DFT results

When TaNb3S8 in C2/m is calculated with r2SCAN meta-GGA, the density of states within about 0.4 eV of the Fermi level is 0.504 states/eV per atom.

When tetragonal Ba2Sr2Ag in No. 123 is calculated with HSE06 hybrid DFT, the theoretical band gap is 0.00 eV.

When orthorhombic Ta3NbW2Ru2 in No. 25 is calculated with OFR2 (remark: doubtful: it includes the strain energy of another functional's geometry), the energy of formation is -0.26 eV per atom.

We ran r2SCAN meta-GGA on BaMgAg2V2O8 in P-3 (+2.25% uniaxial strain along [1-100], other dimensions held) (remark: without LO-TO splitting) and found that its top optical phonon is 873 cm⁻¹.